When Mg15Sn16GeP32 in I-4 is calculated with r2SCANh, the calculated band gap with spin-orbit coupling is 0.81 eV, the density is 3.46 g/cm³ and the energy above competing phases is 28 meV/atom. When Mo12 O48 Pb1 Zn11 in #5 is calculated with HSE06 hybrid DFT, the calculated band gap with spin-orbit coupling is 3.59 eV, the density is 5.22 g/cm³ and the energy above competing phases is 59 meV/atom. We ran r2SCANh on Bi17 In6 O36 Sb1 in #1 and found that its calculated band gap with spin-orbit coupling is 3.04 eV, its density is 8.28 g/cm³ and its energy above competing phases is 76 meV/atom. When Al72 N24 O71 Se1 in #8 is calculated with HSE06 hybrid DFT, the calculated band gap with spin-orbit coupling is 4.42 eV. When Be1 C64 O64 Ru15 in #12 is calculated with HSE06 hybrid DFT, the calculated band gap with spin-orbit coupling is 0.98 eV. We ran r2SCANh on Cd1 Ga8 Mg15 N32 P8 in #1 and found that its calculated band gap with spin-orbit coupling is 3.79 eV, its density is 4.09 g/cm³ and its energy above competing phases is 40 meV/atom. We ran r2SCANh on Ag24 Nb1 P7 Se32 in #8 and found that its calculated band gap with spin-orbit coupling is 1.52 eV, its density is 5.67 g/cm³ and its energy above competing phases is 10 meV/atom. When Al15 Bi1 C8 S8 in #5 is calculated with r2SCANh, the calculated band gap with spin-orbit coupling is 0.71 eV, the density is 3.20 g/cm³ and the energy above competing phases is 137 meV/atom. When Cd2 Mg28 O32 Pb1 Zn1 in #139 is calculated with r2SCANh, the calculated band gap with spin-orbit coupling is 3.36 eV, the density is 4.45 g/cm³ and the energy above competing phases is 93 meV/atom. We ran r2SCANh on Ag8 Hf3 O32 P8 Sn1 in #2 and found that its calculated band gap with spin-orbit coupling is 4.03 eV, its density is 5.20 g/cm³ and its energy above competing phases is 42 meV/atom. When LuAg16Ga7Al8Se32 in I-4 is calculated with HSEsol, the calculated band gap with spin-orbit coupling is 1.79 eV, the density is 5.47 g/cm³ and the energy above competing phases is 16 meV/atom. When Cd2 Cs3 Hg1 La3 Se9 in #63 is calculated with HSE06 hybrid DFT, the calculated band gap with spin-orbit coupling is 2.63 eV. When As1 Ba8 Bi15 O48 in #149 is calculated with HSE06 hybrid DFT, the calculated band gap with spin-orbit coupling is 2.69 eV. We ran r2SCANh on Ba16TaP7O24N8 in Cm and found that its calculated band gap with spin-orbit coupling is 4.67 eV, its density is 5.60 g/cm³ and its energy above competing phases is 22 meV/atom. When Be8 Cd7 Ge16 P32 Pb1 in #82 is calculated with r2SCANh, the calculated band gap with spin-orbit coupling is 0.48 eV, the density is 4.18 g/cm³ and the energy above competing phases is 75 meV/atom. When Ca1 Cd8 Mg15 Se16 Te8 in #1 is calculated with HSEsol, the calculated band gap with spin-orbit coupling is 2.56 eV, the density is 4.30 g/cm³ and the energy above competing phases is 75 meV/atom. We ran r2SCANh on In7 Mg16 N32 P8 Y1 in #8 and found that its calculated band gap with spin-orbit coupling is 3.22 eV, its density is 4.32 g/cm³ and its energy above competing phases is 18 meV/atom. We ran r2SCANh on As16 C1 P16 Si15 Zn16 in #5 and found that its calculated band gap with spin-orbit coupling is 1.81 eV, its density is 4.17 g/cm³ and its energy above competing phases is 55 meV/atom. When InAl15Si8Se8 in C2 is calculated with r2SCANh, the calculated band gap with spin-orbit coupling is 1.90 eV, the density is 3.02 g/cm³ and the energy above competing phases is 76 meV/atom. We ran r2SCANh on Al24 In7 La1 P32 in #215 and found that its calculated band gap with spin-orbit coupling is 2.44 eV, its density is 3.06 g/cm³ and its energy above competing phases is 53 meV/atom. When Mg4Zn12TeSe15 in Cm is calculated with r2SCANh, the calculated band gap with spin-orbit coupling is 2.50 eV, the density is 4.76 g/cm³ and the energy above competing phases is 19 meV/atom. When BiCu2Mg28AlO32 in Cmmm is calculated with r2SCANh, the calculated band gap with spin-orbit coupling is 1.80 eV, the density is 4.23 g/cm³ and the energy above competing phases is 97 meV/atom. We ran HSE06 hybrid DFT on Ag16 B8 In7 Lu1 S32 in #82 and found that its calculated band gap with spin-orbit coupling is 2.20 eV, its density is 4.85 g/cm³ and its energy above competing phases is 45 meV/atom. We ran r2SCANh on Ga3 Lu1 Nb12 O36 in #8 and found that its calculated band gap with spin-orbit coupling is 3.96 eV, its density is 5.43 g/cm³ and its energy above competing phases is 87 meV/atom. We ran HSE06 hybrid DFT on Al15 Ga32 Lu1 O72 in #143 and found that its calculated band gap with spin-orbit coupling is 5.45 eV. When Ag23 Li1 O32 P8 in #82 is calculated with r2SCANh, the calculated band gap with spin-orbit coupling is 1.52 eV, the density is 6.27 g/cm³ and the energy above competing phases is 12 meV/atom. When Hg7 Pb1 S32 Zn24 in #8 is calculated with HSEsol, the calculated band gap with spin-orbit coupling is 1.88 eV, the density is 5.25 g/cm³ and the energy above competing phases is 22 meV/atom. We ran HSE06 hybrid DFT on As7 In24 O56 V1 in #5 and found that its calculated band gap with spin-orbit coupling is 2.69 eV. When Ba8 Ca8 Mo8 O47 S1 Sr8 in #44 is calculated with HSE06 hybrid DFT, the calculated band gap with spin-orbit coupling is 2.90 eV. When As7 S48 Sb24 Y1 in #8 is calculated with HSE06 hybrid DFT, the calculated band gap with spin-orbit coupling is 1.50 eV. When Ba15 Ca1 O32 Sn8 in #8 is calculated with r2SCANh, the calculated band gap with spin-orbit coupling is 4.39 eV, the density is 6.53 g/cm³ and the energy above competing phases is 18 meV/atom. When Ba8 O47 Pt8 Se1 Te8 in #1 is calculated with r2SCANh, the calculated band gap with spin-orbit coupling is 3.10 eV, the density is 6.70 g/cm³ and the energy above competing phases is 31 meV/atom.